First-principles data

harmonic transition-state theory on rev-vdW-DF2 run on (CH3)2NNH2* → CH3N(CH2)NH2* + H* on Mo(110) precovered with 10.7 NH/nm², supercell area of 1.12 nm² (remark: this method missed its lab check on clean surfaces' barriers; may be too fast, as any rise to the separated fragments isn't counted) finished: log10 of the forward rate constant in s⁻¹ (200 °C) = 1.6, log10 of the forward rate constant in s⁻¹ (300 °C) = 3.2, log10 of the forward rate constant in s⁻¹ (400 °C) = 4.3, log10 of the reaction probability per collision from the gas (300 °C, if the layer doesn't block it) = -7.7
harmonic transition-state theory on RPBE//rev-vdW-DF2 run on reaction Ru(dmpd)2* → Ru(CH3C(CH2)CHC(CH2)CH2)(dmpd)* + H* on Ru(10-15) precovered with 5.9 NH per nm², 1.69 nm² cell, dmpd: 2,4-dimethylpentadienyl (remark: the layer rearranges into a higher form than its reference, and a lower one may exist; the search may have missed a lower arrangement of the layer; may be too fast, as any rise to the separated fragments isn't counted; the reactant is unbound in this method, so this means little) finished: log10 of the forward rate constant in s⁻¹ (200 °C) = 7.1, log10 of the forward rate constant in s⁻¹ (300 °C) = 8.2, log10 of the forward rate constant in s⁻¹ (400 °C) = 8.9
harmonic transition-state theory on optB88-vdW//rev-vdW-DF2 run on reaction Al(CH3CH(CH2)CH3)I2* → Al(CH3CH(CH2)CH3)I* + I* on Al/Cu-terminated θ-CuAl2(101) (remark: the same calculation in rev-vdW-DF2 missed its lab check on barriers) finished: log10 of the forward rate constant in s⁻¹ (200 °C) = 12.3, log10 of the forward rate constant in s⁻¹ (300 °C) = 12.3, log10 of the forward rate constant in s⁻¹ (400 °C) = 12.3, log10 of the backward rate constant in s⁻¹ (300 °C, per site at unit coverages) = 11.8, log10 of the reaction probability per collision from the gas (300 °C) = 0.0
harmonic transition-state theory on optB88-vdW//rev-vdW-DF2 run on reaction Ru(CO)* → Ru* + CO* on Al-terminated RuAl(100) precovered with 16.7 O per nm², supercell area of 1.07 nm² (remark: the same calculation in rev-vdW-DF2 missed its lab check on clean surfaces' barriers; the surface itself rearranges; the layer rearranges into a lower form than its reference; the layer has a lower arrangement that the search missed; counts from the reactant's rearranged layer; the top may be too high, as its layer is in a higher form than the reactant's; only an estimate, as no saddle converged; may be too fast, as any rise to the separated fragments isn't counted) finished: log10 of the forward rate constant in s⁻¹ (200 °C) = -2.4, log10 of the forward rate constant in s⁻¹ (300 °C) = 0.3, log10 of the forward rate constant in s⁻¹ (400 °C) = 2.2
harmonic transition-state theory on rev-vdW-DF2 run on cyclo[C(CH)CCCHCH(O)]* → cyclo[C(CH)CCCCH(O)]* + H* on Ir(100) (remark: this method missed its lab check on barriers) finished: log10 of the forward rate constant in s⁻¹ (200 °C) = 4.2, log10 of the forward rate constant in s⁻¹ (300 °C) = 5.8, log10 of the forward rate constant in s⁻¹ (400 °C) = 6.9, log10 of the backward rate constant in s⁻¹ (300 °C, per site at unit coverages) = 8.1
harmonic transition-state theory on r2SCAN+rVV10//rev-vdW-DF2 run on the reaction Ni(iPr-dad)* → Ni* + iPr-dad* on Al-terminated NiAl(100), iPr-dad: 1,4-diisopropyl-1,4-diazabutadiene (remark: the same calculation in rev-vdW-DF2 missed its lab check on barriers; the saddle has no imaginary mode on a rigid slab; the barrier may be too low, as DFT didn't follow the whole path; an earlier saddle may be higher) finished: log10 of the forward rate constant in s⁻¹ (200 °C) = 3.8, log10 of the forward rate constant in s⁻¹ (300 °C) = 5.3, log10 of the forward rate constant in s⁻¹ (400 °C) = 6.4, log10 of the backward rate constant in s⁻¹ (300 °C, per site at unit coverages) = 2.9
harmonic transition-state theory on RPBE//rev-vdW-DF2 run on reaction Rh(C2H4)2(acac)* → Rh(C2H4)(acac)* + C2H4* on Rh(211) precovered with 7.9 O per nm², 1.78 nm² cell, acac: acetylacetonate (remark: the surface itself rearranges; DFT didn't follow the whole path; may be too fast, as any rise to the separated fragments isn't counted; the reactant is unbound in this method, so this means little) finished: log10 of the forward rate constant in s⁻¹ (200 °C) = -7.2, log10 of the forward rate constant in s⁻¹ (300 °C) = -3.7, log10 of the forward rate constant in s⁻¹ (400 °C) = -1.2
harmonic transition-state theory on optB88-vdW//rev-vdW-DF2 run on SiIOCH(CH3)2* dissociation into SiOCH(CH3)2* and I* on the Si-terminated C49-TiSi2(021) surface (a < c < b) (remark: the same calculation in rev-vdW-DF2 missed its lab check on barriers; the surface itself rearranges; no saddle, as the path falls straight to the products) finished: log10 of the forward rate constant in s⁻¹ (200 °C) = 11.9, log10 of the forward rate constant in s⁻¹ (300 °C) = 12.0, log10 of the forward rate constant in s⁻¹ (400 °C) = 12.1, log10 of the backward rate constant in s⁻¹ (300 °C, per site at unit coverages) = 6.3
harmonic transition-state theory on rev-vdW-DF2 run on cleavage of SiH2Cl2* into SiHCl2* and H* on CsCl-structured RuSi(110) with Ru/Si termination and 7.2 preadsorbed Cl per nm², supercell area of 0.97 nm² (remark: this method missed its lab check on clean surfaces' barriers; the layer rearranges into a higher form than its reference, and a lower one may exist; the surface itself rearranges) finished: log10 of the forward rate constant in s⁻¹ (200 °C) = 9.7, log10 of the forward rate constant in s⁻¹ (300 °C) = 10.3, log10 of the forward rate constant in s⁻¹ (400 °C) = 10.8
harmonic transition-state theory on rev-vdW-DF2 run on Si3H8(ads) → SiH3SiHSiH3(ads) + H(ads) on MoSi2(112) (tetragonal, Si termination, Cl precoverage 8.1 nm⁻²), supercell area of 1.24 nm² (remark: this method missed its lab check on clean surfaces' barriers; the surface itself rearranges; the layer has a lower arrangement that the search missed; the layer rearranges into a higher form than its reference, and a lower one may exist; may include a further rebuilding of the surface) finished: log10 of the forward rate constant in s⁻¹ (200 °C) = -7.5, log10 of the forward rate constant in s⁻¹ (300 °C) = -4.1, log10 of the forward rate constant in s⁻¹ (400 °C) = -1.7
harmonic transition-state theory on rev-vdW-DF2 run on the reaction (Cp)* → cyclo[CCHCHCHCH]* + H* on Pt(111) (remark: this method missed its lab check on barriers) finished: log10 of the forward rate constant in s⁻¹ (200 °C) = 0.6, log10 of the forward rate constant in s⁻¹ (300 °C) = 2.9, log10 of the forward rate constant in s⁻¹ (400 °C) = 4.5, log10 of the backward rate constant in s⁻¹ (300 °C, per site at unit coverages) = 8.1
harmonic transition-state theory on RPBE//rev-vdW-DF2 run on the reaction CH3N(CH)CH2* → CH3NCH2* + CH* on Al-terminated Ni2Al3(10-11) finished: log10 of the forward rate constant in s⁻¹ (200 °C) = 4.6, log10 of the forward rate constant in s⁻¹ (300 °C) = 6.2, log10 of the forward rate constant in s⁻¹ (400 °C) = 7.4, log10 of the backward rate constant in s⁻¹ (300 °C, per site at unit coverages) = -8.5